| Crystal | Space group | Method | Mean Bader basin volume (Cu) [Å³] | Mean Bader basin volume (C) [Å³] | Mean Bader basin volume (N) [Å³] | Mean Bader basin volume (H) [Å³] | Mean Bader basin volume (I) [Å³] |
|---|---|---|---|---|---|---|---|
| C13H9Cu2IN4 | P21/m | r²SCAN+rVV10 | 15.8 | 9.8 | 12.2 | 5.9 | 46.9 |